First-principles data

Hf1 O7 Sc2 Si1 (Cm) / DFT-PBEsol / energy of formation -3.33 eV/atom
Sb3 Ti5 (I4/mcm) / DFT-PBEsol / energy of formation -0.52 eV/atom
N1 Sc2 Sn1 (P63/mmc) / MS-B86bl (remark: doubtful: it includes the strain energy of another functional's geometry) / energy of formation -1.26 eV/atom
Fr1 Li1 Mg1 Te2 (I-4m2) / BEEF-vdW (remark: doubtful: it includes the strain energy of another functional's geometry) / energy of formation -1.07 eV/atom
As2 P1 Pd6 Sn3 Sr3 (Fmm2) / optB88-vdW (remark: doubtful: it includes the strain energy of another functional's geometry) / energy of formation -0.76 eV/atom
In2 Ir2 Pd1 Ti3 Zn1 (Amm2) / DFT-r2SCAN / energy of formation -0.62 eV/atom
Ba1 Eu1 O5 Ti2 (I4mm) / DFT-HSE06 (remark: doubtful: it includes the strain energy of another functional's geometry) / energy of formation -2.95 eV/atom
BaHBr2 (Pm) / RPA@r2SCAN / energy of formation -1.96 eV/atom